HSE06 on r²SCAN+rVV10 geometries run on a free-standing (010) film of 6 cation layers cut from polar orthorhombic (Pca21) Hf0.5Zr0.5O2, polar axis c, Hf and Zr in alternate planes, with 1 HCl taken up on each face per 27 Å² cell (remark: this method missed its lab check; sensitive to the arrangement of H; the k-mesh can miss a band edge) finished: IP (bulk VBM, average of both sides) = 9.04 eV
r²SCAN+rVV10 run on T-phase (P42/nmc) HfO₂ (101) film with 6 layers of metal ions and vacuum on both sides, indexed on a 3.6 × 3.6 × 5.2 Å cell, bare, doped with 1 Al for Hf and 1 interstitial H per 45 Å² cell, dopants in the outermost cation layer (remark: not checked against measurements; includes the doped film's leaving its phase; the k-mesh can miss a band edge) finished: ionisation energy I for the face near the dopant sites = 4.47 eV, energy from the valence band maximum to the vacuum level at the far face = 7.25 eV, electron affinity χ on the dopant side = 1.64 eV, electron affinity (E_vac − E_C), far face = 4.42 eV, theoretical electronic band gap (counting any surface states) = 2.83 eV
HSE06 on r²SCAN+rVV10 geometries run on a free-standing (100) film of 6 cation layers cut from monoclinic (P21/c) HfO2, with 2 H2O taken up on each face per 27 Å² cell (remark: this method missed its lab check; sensitive to the arrangement of H; the k-mesh can miss a band edge) finished: IP (bulk VBM, average of both sides) = 7.94 eV
one-shot HSE06 on r²SCAN+rVV10 orbitals and geometries run on M-phase (P21/c) ZrO₂ (101) film with 8 layers of metal ions and vacuum on both sides, adsorbate-free (remark: this method missed its lab check; the k-mesh can miss a band edge) finished: IP (bulk VBM, average of both sides) = 6.94 eV